First-principles data

formula & space group & system & functional & remark & substitution energy E$_{sub}$ [eV] \\
\hline
SnSi6C2Ge5 & P1 & P substituting for Ge (site 1 of 5), 1 in 10 & DFT-PBEsol & - & -0.07 \\
1T-tantalum disulfide & - & substitutional antimony on the tantalum site ($\mathrm{Sb_{Ta}}$), 1/9 substitution & DFT (LDA) & doubtful: it includes the strain energy of another functional's geometry & 3.04 \\
Ni$_{5}$Pt$_{3}$ & Cmmm & substitutional cobalt on the platinum site ($\mathrm{Co_{Pt}}$) (next to 8 Ni and 4 Pt), 1/12 substitution & N12 & doubtful: it includes the strain energy of another functional's geometry & 0.09 \\
rocksalt hafnium nitride & Fm-3m & substitutional zirconium on the hafnium site ($\mathrm{Zr_{Hf}}$), 1/27 substitution & DFT-PBEsol & - & -0.15 \\
Zn$_{4}$Sc$_{3}$La & P4/mmm & substitutional hafnium on the scandium site ($\mathrm{Hf_{Sc}}$) (site 2 of 3), 1/12 substitution & DFT-r2SCAN & - & 0.85 \\
Ga$_{6}$NP$_{2}$As$_{3}$ & Pm & substitutional indium on the gallium site ($\mathrm{In_{Ga}}$) (site 6 of 6), 1/12 substitution & DFT (LDA) & - & 0.77 \\
Ga$_{3}$Ca$_{5}$ & Fmmm & substitutional strontium on the calcium site ($\mathrm{Sr_{Ca}}$) (4-fold site), 1/20 substitution & DFT-PBEsol & - & 0.20 \\
ordered RhNiAs$_{0.5}$P$_{0.5}$ & P4mm & substitutional cobalt on the arsenic site ($\mathrm{Co_{As}}$), 1/4 substitution & DFT-HSE06 & doubtful: it includes the strain energy of another functional's geometry & 2.60 \\
Sn$_{3}$CuAuCo & P-3m1 & substitutional iron on the copper site ($\mathrm{Fe_{Cu}}$), 1/6 substitution & DFT-PBEsol & doubtful & 0.30 \\
SnGaCo & F-43m & substitutional copper on the gallium site ($\mathrm{Cu_{Ga}}$), 1/8 substitution & OFR2 & - & 0.74 \\
bismuth oxyselenide (Bi$_{2}$O$_{2}$Se) & I4/mmm & substitutional cadmium on the bismuth site ($\mathrm{Cd_{Bi}}$), 1/10 substitution & MACE-MPA-0+D3(BJ) (machine-learned potential) & - & 0.90 \\
cubic Hf3N4 & I-43d & Ba substituting for Hf, 1 in 12 & SevenNet-l3i5 (machine-learned potential) & - & 6.36 \\